{"formula": "InGaZnO4 in the amorphous phase", "case": "Ga atom (bonded to 4 O; 3.96 Å from the defect) at an O vacancy holding two H (charge +2; as one H on metal and a hydroxyl; the missing O was bonded to 2 Ga and 1 Zn; nearest metals Ga at 2.0 Å, Zn at 2.1 Å, Ga at 2.5 Å, Ga at 3.1 Å and In at 3.4 Å)", "xc": "r2SCAN", "remark": "such values missed their lab check; a learned potential made the glass; the sign means little, as η is near 1", "quadrupole coupling C_Q of ⁷¹Ga [MHz]": 7.1, "field-gradient asymmetry η": 1}